DFT results

Within HISS + one-dimensional multiphonon theory with HSE06 coupling, the hafnium–vacancy complex (HfIn–VO) in bixbyite indium sesquioxide (space group Ia-3, no. 206) (indium site having 6 oxygen neighbours, mean distance 2.19 Å, excess of spin-up over spin-down worth 1 μB at charge +2 and 0 μB at charge +1) (remark: the pair isn't bound at some charges; from an extrapolated curve; near or past the s-wave limit, so it only shows fast capture; such values missed their lab check badly, and real capture can be far faster) is found to have a direct multiphonon capture cross-section at 300 K (electron capture at charge +2) of 8.6e-12 cm².

Within r2SCAN + one-dimensional multiphonon theory with HSE06 coupling, Mg on Si's site next to Ti on Si's site in beta-Si3N4 (space group P63/m) (net spin 0 μB at charge -2 and 1 μB at charge -3) (remark: the pair isn't bound at some charges; the repulsion is overstated; such values missed their lab check badly, and real capture can be far faster) is found to have a direct multiphonon capture cross-section at 300 K (electron capture at charge -2) of 9.1e-20 cm².

Ti on Ga's site in CuAu-I ordered InGaAs2 (space group P-4m2) (net spin 0 μB at charge +1 and 1 μB at charge 0) was studied in HISS + one-dimensional multiphonon theory with HSE06 coupling (remark: a lower electronic state was found; one charge would lose its carrier to a band; other routes probably dominate; such values missed their lab check badly, and real capture can be far faster), where its direct multiphonon capture cross-section at 300 K (hole capture at charge 0) equals 2.8e-21 cm².

Within HSE06 + one-dimensional multiphonon theory, cobalt substituting for yttrium (CoY) in cubic yttrium(III) oxide (space group Ia-3, no. 206) (yttrium site having 6 oxygen neighbours, mean distance 2.28 Å, excess of spin-up over spin-down worth 4 μB at charge 0 and 3 μB at charge -1) (remark: the carrier changes its orbital on the way; a real capture probably passes through an excited state; the host also self-traps holes; from an extrapolated curve; near or past the s-wave limit, so it only shows fast capture; such values missed their lab check badly, and real capture can be far faster) is found to have a direct multiphonon capture cross-section at 300 K (hole capture at charge -1) of 1.2e-14 cm², a direct multiphonon capture cross-section at 150 K (hole capture at charge -1) of 9.4e-15 cm², a direct multiphonon capture cross-section at 450 K (hole capture at charge -1) of 2e-14 cm², a direct multiphonon capture coefficient at 300 K (hole capture at charge -1) of 8.2e-08 cm³/s and an activation energy of the capture cross-section near 300 K (hole capture at charge -1) of 0.03 eV.

Within HSE06 + one-dimensional multiphonon theory, the gold–bismuth complex (AuSi–BiSi) in elemental silicon (N↑ − N↓ equivalent to 0 μB at q = 0 and 1 μB at q = -1) (remark: the spin is unsure; other routes probably dominate; such values missed their lab check badly, and real capture can be far faster) is found to have a direct multiphonon capture cross-section at 300 K (electron capture at charge 0) of 1.6e-18 cm², a direct multiphonon capture cross-section at 150 K (electron capture at charge 0) of 1.9e-20 cm², a direct multiphonon capture cross-section at 450 K (electron capture at charge 0) of 1.4e-17 cm², a direct multiphonon capture coefficient at 300 K (electron capture at charge 0) of 3.3e-11 cm³/s and an activation energy of the capture cross-section near 300 K (electron capture at charge 0) of 0.15 eV.

The scandium–vacancy complex (ScHf–VO) in monoclinic hafnium dioxide (oxygen site having 3 hafnium neighbours, mean distance 2.08 Å, excess of spin-up over spin-down worth 1 μB at charge +2 and 0 μB at charge +1) was studied in HSE06 + one-dimensional multiphonon theory (remark: the host also self-traps holes; from an extrapolated curve; such values missed their lab check badly, and real capture can be far faster), where its direct multiphonon capture cross-section at 300 K (hole capture at charge +1) equals 7.8e-20 cm², its direct multiphonon capture cross-section at 150 K (hole capture at charge +1) equals 2.3e-22 cm², its direct multiphonon capture cross-section at 450 K (hole capture at charge +1) equals 1.1e-18 cm², its direct multiphonon capture coefficient at 300 K (hole capture at charge +1) equals 5.1e-13 cm³/s and its activation energy of the capture cross-section near 300 K (hole capture at charge +1) equals 0.19 eV.

Within HISS + one-dimensional multiphonon theory with HSE06 coupling, the calcium–manganese complex (CaGa–MnGa) in gallium mononitride (N↑ − N↓ equivalent to 3 μB at q = 0 and 4 μB at q = -1) (remark: such values missed their lab check badly, and real capture can be far faster) is found to have a direct multiphonon capture cross-section at 300 K (electron capture at charge 0) of 4.9e-24 cm².

A beryllium-vacancy complex (BeC–VC) in cubic carbon (space group Fd-3m, no. 227) (N↑ − N↓ equivalent to 2 μB at q = -2 and 1 μB at q = -3) was studied in r2SCAN + one-dimensional multiphonon theory with HSE06 coupling (remark: an unsure charge correction; the carrier changes its orbital on the way; the repulsion is overstated; such values missed their lab check badly, and real capture can be far faster), where its direct multiphonon capture cross-section at 300 K (electron capture at charge -2) equals 1.7e-22 cm².

Co on Si's site in 3C-SiC (space group F-43m) (net spin 1 μB at charge 0 and 2 μB at charge -1, in a metastable form at charge -1) was studied in HSE06 + one-dimensional multiphonon theory (remark: from an extrapolated curve; such values missed their lab check badly, and real capture can be far faster), where its direct multiphonon capture cross-section at 300 K (electron capture at charge 0) equals 5.2e-17 cm², its direct multiphonon capture cross-section at 150 K (electron capture at charge 0) equals 5.6e-17 cm², its direct multiphonon capture cross-section at 450 K (electron capture at charge 0) equals 6.2e-17 cm², its direct multiphonon capture coefficient at 300 K (electron capture at charge 0) equals 1.1e-09 cm³/s and its activation energy of the capture cross-section near 300 K (electron capture at charge 0) equals 0.01 eV.

Pb on Zn's site in wurtzite ZnO (space group P63mc) (net spin 1 μB at charge +1 and 0 μB at charge 0) was studied in HISS + one-dimensional multiphonon theory with HSE06 coupling (remark: other routes probably dominate; depends on where the coupling is taken; such values missed their lab check badly, and real capture can be far faster), where its direct multiphonon capture cross-section at 300 K (hole capture at charge 0) equals 5.4e-21 cm².

Within HSE06 + one-dimensional multiphonon theory, strontium substituting for hafnium (SrHf) in hafnium zirconate (space group Pc, no. 7) (N↑ − N↓ equivalent to 1 μB at q = +1 and 0 μB at q = 0) (remark: the same atoms are lower as another defect; the host also self-traps holes; from an extrapolated curve; such values missed their lab check badly, and real capture can be far faster) is found to have a direct multiphonon capture cross-section at 300 K (hole capture at charge 0) of 3.4e-15 cm², a direct multiphonon capture cross-section at 150 K (hole capture at charge 0) of 3.2e-15 cm², a direct multiphonon capture cross-section at 450 K (hole capture at charge 0) of 3.5e-15 cm², a direct multiphonon capture coefficient at 300 K (hole capture at charge 0) of 2.5e-08 cm³/s and an activation energy of the capture cross-section near 300 K (hole capture at charge 0) of 0.00 eV.

The aluminum–vacancy complex (AlGa–VZn) in monoclinic indium gallium zinc oxide (space group P2/m, no. 10) (cation-ordered cell, M = 1 μB at charge -1, M = 0 μB at charge -2) was studied in r2SCAN + one-dimensional multiphonon theory with HSE06 coupling (remark: one charge is never the lowest (negative U); from an extrapolated curve; near or past the s-wave limit, so it only shows fast capture; such values missed their lab check badly, and real capture can be far faster), where its direct multiphonon capture cross-section at 300 K (hole capture at charge -2) equals 3.7e-14 cm².

Within DD-r2SCAN + one-dimensional multiphonon theory with HSE06 coupling, molybdenum substituting for titanium (MoTi) in rutile titanium(IV) oxide (space group P4$_{2}$/mnm, no. 136) (N↑ − N↓ equivalent to 1 μB at q = +1 and 2 μB at q = 0) (remark: depends on the cell's size; from an extrapolated curve; other routes probably dominate; such values missed their lab check badly, and real capture can be far faster) is found to have a direct multiphonon capture cross-section at 300 K (electron capture at charge +1) of 4.4e-17 cm².

Within DD-r2SCAN + one-dimensional multiphonon theory with HSE06 coupling, the carbon–phosphorus complex (CGe–PGe) in germanium (N↑ − N↓ equivalent to 0 μB at q = +1 and 1 μB at q = 0) (remark: a lower electronic state was found; the pair isn't bound at some charges; one vibration describes it poorly; other routes probably dominate; such values missed their lab check badly, and real capture can be far faster) is found to have a direct multiphonon capture cross-section at 300 K (hole capture at charge 0) of 1.1e-19 cm².

Within r2SCAN + one-dimensional multiphonon theory with HSE06 coupling, tin substituting for lanthanum (SnLa) in hexagonal lanthanum(III) oxide (space group P-3m1, no. 164) (total magnetic moment 0 μB for q = +1 and 1 μB for q = 0, metastable configuration at q = +1) (remark: one charge is never the lowest (negative U); other routes probably dominate; such values missed their lab check badly, and real capture can be far faster) is found to have a direct multiphonon capture cross-section at 300 K (electron capture at charge +1) of 5.4e-18 cm².

Ti on Ga's site in zinc-blende GaP (space group F-43m) (net spin 0 μB at charge +1 and 1 μB at charge 0) was studied in HISS + one-dimensional multiphonon theory with HSE06 coupling (remark: other routes probably dominate; depends on where the coupling is taken; such values missed their lab check badly, and real capture can be far faster), where its direct multiphonon capture cross-section at 300 K (hole capture at charge 0) equals 1.8e-19 cm².

Mn on Sn's site in rutile SnO2 (space group P42/mnm) (net spin 3 μB at charge 0 and 4 μB at charge -1) was studied in HISS + one-dimensional multiphonon theory with HSE06 coupling (remark: the carrier changes its orbital on the way; from an extrapolated curve; such values missed their lab check badly, and real capture can be far faster), where its direct multiphonon capture cross-section at 300 K (electron capture at charge 0) equals 2.9e-15 cm².

Within r2SCAN + one-dimensional multiphonon theory with HSE06 coupling, technetium substituting for titanium (TcTi) in tetragonal strontium titanium oxide (space group I4/mcm, no. 140) (N↑ − N↓ equivalent to 1 μB at q = +2 and 2 μB at q = +1) (remark: the carrier changes its orbital on the way; depends on the cell's size; may include a distortion of the host itself; from an extrapolated curve; other routes probably dominate; such values missed their lab check badly, and real capture can be far faster) is found to have a direct multiphonon capture cross-section at 300 K (electron capture at charge +2) of 2.5e-16 cm².

Within DD-r2SCAN + one-dimensional multiphonon theory with HSE06 coupling, nickel substituting for gallium (NiGa) in gallium(III) antimonide (N↑ − N↓ equivalent to 2 μB at q = -1 and 1 μB at q = -2) (remark: from an extrapolated curve; other routes probably dominate; such values missed their lab check badly, and real capture can be far faster) is found to have a direct multiphonon capture cross-section at 300 K (hole capture at charge -2) of 2.8e-24 cm².

Cobalt substituting for hafnium (CoHf) in zircon-type hafnium(IV) silicate (N↑ − N↓ equivalent to 6 μB at q = +1 and 5 μB at q = 0) was studied in HISS + one-dimensional multiphonon theory with HSE06 coupling (remark: the same atoms are lower as another defect; the spin is unsure; from an extrapolated curve; near or past the s-wave limit, so it only shows fast capture; such values missed their lab check badly, and real capture can be far faster), where its direct multiphonon capture cross-section at 300 K (hole capture at charge 0) equals 1.8e-14 cm².

Gold substituting for cadmium (AuCd) in cadmium(II) telluride (N↑ − N↓ equivalent to 1 μB at q = 0 and 0 μB at q = -1) was studied in HISS + one-dimensional multiphonon theory with HSE06 coupling (remark: from an extrapolated curve; such values missed their lab check badly, and real capture can be far faster), where its direct multiphonon capture cross-section at 300 K (hole capture at charge -1) equals 1.1e-14 cm².

P on S's site in zinc-blende ZnS (space group F-43m) (net spin 0 μB at charge +3 and 1 μB at charge +2) was studied in HSE06 + one-dimensional multiphonon theory (remark: it has rearranged away from the named sites; one charge is never the lowest (negative U); one vibration describes it poorly; from an extrapolated curve; other routes probably dominate; such values missed their lab check badly, and real capture can be far faster), where its direct multiphonon capture cross-section at 300 K (electron capture at charge +3) equals 5.6e-19 cm², its direct multiphonon capture cross-section at 150 K (electron capture at charge +3) equals 5.1e-20 cm², its direct multiphonon capture cross-section at 450 K (electron capture at charge +3) equals 4.2e-18 cm², its direct multiphonon capture coefficient at 300 K (electron capture at charge +3) equals 1.5e-11 cm³/s and its activation energy of the capture cross-section near 300 K (electron capture at charge +3) equals 0.12 eV.

Within HSE06 + one-dimensional multiphonon theory, antisite oxygen on the nitrogen sublattice (ON) in sinoite (disilicon dinitride oxide) (total magnetic moment 0 μB for q = -1 and 1 μB for q = -2, metastable configuration at q = -1) (remark: one charge is never the lowest (negative U); such values missed their lab check badly, and real capture can be far faster) is found to have a direct multiphonon capture cross-section at 300 K (electron capture at charge -1) of 4.7e-22 cm², a direct multiphonon capture cross-section at 450 K (electron capture at charge -1) of 2.3e-20 cm², a direct multiphonon capture coefficient at 300 K (electron capture at charge -1) of 8.2e-15 cm³/s and an activation energy of the capture cross-section near 300 K (electron capture at charge -1) of 0.28 eV.

Interstitial H in wurtzite BeO (space group P63mc) (net spin 0 μB at charge +1 and 1 μB at charge 0, in a metastable form at charge 0) was studied in HSE06 + one-dimensional multiphonon theory (remark: one charge is never the lowest (negative U); from an extrapolated curve; near or past the s-wave limit, so it only shows fast capture; such values missed their lab check badly, and real capture can be far faster), where its direct multiphonon capture cross-section at 300 K (electron capture at charge +1) equals 6.7e-13 cm², its direct multiphonon capture cross-section at 150 K (electron capture at charge +1) equals 1.4e-12 cm², its direct multiphonon capture cross-section at 450 K (electron capture at charge +1) equals 4.4e-13 cm², its direct multiphonon capture coefficient at 300 K (electron capture at charge +1) equals 1e-05 cm³/s and its activation energy of the capture cross-section near 300 K (electron capture at charge +1) equals -0.03 eV.

A missing aluminum atom (VAl) in rhombohedral lanthanum aluminum oxide (space group R-3c, no. 167) (N↑ − N↓ equivalent to 3 μB at q = +2 and 2 μB at q = +1) was studied in DD-r2SCAN + one-dimensional multiphonon theory with HSE06 coupling (remark: the same atoms are lower as another defect; the spin is unsure; from an extrapolated curve; such values missed their lab check badly, and real capture can be far faster), where its direct multiphonon capture cross-section at 300 K (hole capture at charge +1) equals 3.9e-16 cm².

Within DD-r2SCAN + one-dimensional multiphonon theory with HSE06 coupling, C on N's site in BN (space group F-43m) (net spin 1 μB at charge 0 and 0 μB at charge -1) (remark: from an extrapolated curve; near or past the s-wave limit, so it only shows fast capture; such values missed their lab check badly, and real capture can be far faster) is found to have a direct multiphonon capture cross-section at 300 K (hole capture at charge -1) of 2.2e-13 cm².

P on Al's site in wurtzite AlN (space group P63mc) (net spin 0 μB at charge +2 and 1 μB at charge +1) was studied in r2SCAN + one-dimensional multiphonon theory with HSE06 coupling (remark: one charge is never the lowest (negative U); from an extrapolated curve; near or past the s-wave limit, so it only shows fast capture; such values missed their lab check badly, and real capture can be far faster), where its direct multiphonon capture cross-section at 300 K (electron capture at charge +2) equals 9.9e-14 cm².

Within DD-r2SCAN + one-dimensional multiphonon theory with HSE06 coupling, nickel substituting for germanium (NiGe) in rutile germanium oxide (space group P4$_{2}$/mnm, no. 136) (N↑ − N↓ equivalent to 0 μB at q = 0 and 1 μB at q = -1) (remark: other routes probably dominate; such values missed their lab check badly, and real capture can be far faster) is found to have a direct multiphonon capture cross-section at 300 K (hole capture at charge -1) of 6.1e-21 cm².